Calculations on 33R-SiC (+0.5% isotropic strain within the (11-20) plane) with PET-OMat-S (machine-learned potential) yield a strain energy of 0.826 meV/atom and a direction-averaged in-plane stress σ_ip (positive for tension) of 2.565 GPa.